DFT results

DFT (LDA) predicts that w-GaN:Sc with Sc at 33.3% of cation sites ((0001)-oriented film at -2% biaxial strain, single Ga32Sc16N48 special quasirandom structure, monodomain) (remark: not checked against measurements) has a piezoelectric constant e33 of 1.14 C/m², a piezoelectric constant e31 of -0.65 C/m², a piezoelectric constant e15 of -0.40 C/m² and a piezoelectric constant e31,f of a clamped film of -1.20 C/m².
LAK on r2SCAN geometries gives a Ga atom (bonded to 4 O; 3.69 Å from the defect) at an O vacancy holding two H (charge 0; as two H on metals; the missing O was bonded to 3 Ga; nearest metals Ga at 1.6 Å, Ga at 2.0 Å, Ga at 2.1 Å, Ga at 3.5 Å and Ga at 3.5 Å) in amorphous oxide of Ga and Zn in the atomic ratio 5:1 (remark: such values missed their lab check; a learned potential made the glass) a quadrupole coupling C_Q of ⁷¹Ga of 27.5 MHz.
transition-state theory on r2SCAN+rVV10 gives the reaction C4H10N* → C4H9* + HN* at a full inhibitor layer of butylamine (bound by BuNH2 → C4H10N* + ½ H2; 5.9 per nm²) on Mo(110) (clean surface) (supercell area of 1.54 nm²) (remark: this method missed its lab check on layers' densities and losses; with estimated vibrations) a Arrhenius activation energy of the forward reaction (250 °C) of 1.30 eV, a log10 of the prefactor of the forward reaction in s⁻¹ (250 °C) of 13.8, a log10 of the rate constant of the forward reaction in s⁻¹ (250 °C) of 1.2 and a log10 of the forward rate per site in s⁻¹, ignoring the reverse reaction (250 °C) of 1.2.
TASK on r2SCAN geometries gives 3C-SiC (F-43m) at a substitutional Sb doping level of 7.6×10²⁰/cm³ (1.56% of C sites) (periodically doped with neutral impurities, r2SCAN cell parameters from before doping, excluding SOC) (remark: the same calculation in HSE06 missed its lab check) a calculated change in the band gap (undoped host with as many electrons in jellium) of -0.023 eV, an optical effective mass (undoped host with as many electrons in jellium) of 0.321 m_e and a unscreened plasma energy (undoped host with as many electrons in jellium) of 1.80 eV.